First-principles data

RPBE on r2SCAN+rVV10 geometries predicts that one Cd atom on free-standing pristine monolayer 1T-PtS2 (remark: the same calculation in r2SCAN+rVV10 missed its lab check; may not be converged) has an E_ads at the most favorable site, referenced to the isolated atom, positive for binding of -0.38 eV. RPBE on rescaled r2SCAN geometries gives a pair of substitutional molybdenum (replacing aluminum) and interstitial hydrogen atoms in Al [Fm-3m] (1.77 Å pair in a 108-site cell, 3 host atoms common to both first shells, H–Al coordination number 3) (remark: not checked against measurements) a binding energy (positive for attraction) of 0.081 eV. rev-vdW-DF2 on r2SCAN+rVV10 geometries predicts that single Cd atom on suspended single-layer 1T-TiS2 with one V_S in the top face (remark: the same calculation in r2SCAN+rVV10 missed its lab check) has an E_ads at the most favorable site, referenced to the isolated atom, positive for binding of 0.90 eV, an energy at the penetration transition state, referenced to the free atom of 1.32 eV, an energy at the most stable site relative to an adatom on the pristine sheet of -0.59 eV and an energy of the penetration transition state referenced to the adatom on the pristine sheet of 1.63 eV. DFT-r2SCAN gives the Zr-S pair (Zr on Cu's site and S on Cu's site) in Cu [Fm-3m] (108-site supercell, 4.57 Å apart, on lattice sites 4.37 Å apart, sharing 2 host neighbours) (remark: this method missed its lab check on indium's pairs in Cu and Ag) a binding energy (positive for attraction) of 0.038 eV. DFT-r2SCAN predicts that the substitutional Al-P pair (both on Ru sites) in Ru [P6_3/mmc] (4.61 Å pair in a 96-site cell, parent sites 4.69 Å apart, 2 host atoms common to both first shells) (remark: this method missed its lab check on indium's pairs in Cu and Ag; the interaction reaches far, so further shells and periodic images may matter) has a binding energy (positive for attraction) of 0.056 eV. HSE06+rVV10 on r2SCAN+rVV10 geometries predicts that one Re atom on free-standing monolayer 1H-MoS2 with Re in place of one Mo (remark: the same calculation in r2SCAN+rVV10 missed its lab check; a lower state that displaces an atom of the sheet isn't counted) has an E_ads at the most favorable site, referenced to the isolated atom, positive for binding of 3.75 eV and an energy at the most stable site relative to an adatom on the pristine sheet of -2.43 eV. DFT-r2SCAN predicts that the C-O pair (interstitial C and interstitial O) in Mo [Im-3m] (108-site supercell, 3.79 Å apart, sharing 1 host neighbour, C beside 6 Mo, O beside 5 Mo) (remark: not checked against measurements; the interaction reaches far, so further shells and periodic images may matter) has a binding energy (positive for attraction) of 0.448 eV. RPBE on r2SCAN+rVV10 geometries gives isolated Sr atom on a suspended pristine 1H-MoS2 monolayer (remark: the same calculation in r2SCAN+rVV10 missed its lab check) an E_ads at the most favorable site, referenced to the isolated atom, positive for binding of 0.70 eV. rev-vdW-DF2 on r2SCAN+rVV10 geometries gives one Se atom on free-standing monolayer h-BN with a 21.8° tilt boundary of pentagons and heptagons, with B-B bonds (the relaxed defect's two sides differ, and one is called the upper) (remark: barely checked against measurements) a binding energy Eb at the lowest-energy site (with respect to the isolated atom, positive for binding) of 2.58 eV and an energy relative to an adatom on the pristine sheet, at its deepest site of -1.91 eV. rev-vdW-DF2 on r2SCAN+rVV10 geometries gives Mg adatom on free-standing O-doped 1H-MoTe2 monolayer (one upper-face Te replaced by O) (remark: the same calculation in r2SCAN+rVV10 missed its lab check) an E_ads at the most favorable site, referenced to the isolated atom, positive for binding of 1.12 eV, an energy at the penetration transition state, referenced to the free atom of 1.93 eV, an energy at the most stable site relative to an adatom on the pristine sheet of -0.84 eV and an energy of the penetration transition state referenced to the adatom on the pristine sheet of 2.21 eV. RPBE on r2SCAN+rVV10 geometries gives one Ca atom on free-standing pristine monolayer 1T-SnS2 (remark: the same calculation in r2SCAN+rVV10 missed its lab check; a lower state that displaces an atom of the sheet isn't counted) an E_ads at the most favorable site, referenced to the isolated atom, positive for binding of 3.29 eV. r2SCAN+rVV10 predicts that single gallium adatom on suspended monolayer PtS2 (1T polytype) without defects (remark: this method missed its lab check; at its deepest site the atom has taken the place of one Pt, which it pushed off) has an E_ads at the most favorable site, referenced to the isolated atom, positive for binding of 3.02 eV and a ΔE at the most stable site vs. bulk Ga of 0.01 eV. RPBE on r2SCAN+rVV10 geometries gives single Cd atom on suspended single-layer 1T-ZrS2 with one V_S in the top face (remark: the same calculation in r2SCAN+rVV10 missed its lab check) an E_ads at the most favorable site, referenced to the isolated atom, positive for binding of 0.32 eV, an energy at the penetration transition state, referenced to the free atom of 3.01 eV, an energy at the most stable site relative to an adatom on the pristine sheet of -0.54 eV and an energy of the penetration transition state referenced to the adatom on the pristine sheet of 2.79 eV. RPBE on r2SCAN+rVV10 geometries gives Bi adatom on free-standing O-doped 1H-MoTe2 monolayer (one upper-face Te replaced by O) (remark: the same calculation in r2SCAN+rVV10 missed its lab check) an E_ads at the most favorable site, referenced to the isolated atom, positive for binding of -0.02 eV, an energy at the penetration transition state, referenced to the free atom of 3.20 eV, an energy at the most stable site relative to an adatom on the pristine sheet of 0.02 eV and an energy of the penetration transition state referenced to the adatom on the pristine sheet of 3.20 eV. PBEsol on rescaled r2SCAN geometries gives the defect complex of Ge_Si with off-centre C_Ni in NiSi [Pnma] (MnP-type, supercell with 96 lattice sites) (remark: not checked against measurements; may include binding to the vacancy beside C) an Eb of the most stable configuration found (Eb > 0 for attraction) of 0.154 eV.